First-principles data

BaSrZnB2O6 (Cm) was studied in r2SCAN, where its avg. NN distance at the Zn site (6 neighbors) equals 2.154 Å. Ba2SrZnS4 (P2/m) was studied in r2SCAN, where its avg. NN distance at the Zn site (6 neighbors) equals 2.856 Å. Within PBEsol, PbZnSn2Se4 (C2/m) is found to have an avg. NN distance at the Zn site (6 neighbors) of 2.714 Å. Zn5NiO6 (C2/m) was studied in r2SCAN, where its avg. NN distance at the Zn site (6 neighbors) equals 2.130 Å.